Calculated properties

vanadium pentasulfide (V$_2$S$_5$) in #11 by rVV10 -> volume 21 Å³ per atom